Calculated properties

compound, symmetry, functional, result, experimental value
cubic Al4As3P, P-43m, HSE06@PBE, computed electronic band gap 2.01 eV, -
CuAu-ordered InGaP2, P-4m2, PBEsol, computed largest energy gap near the Fermi level 0.907 eV; computed E_LUMO − E_HOMO 0.907 eV, InGaP2 (phase not stated): band gap 1.8 eV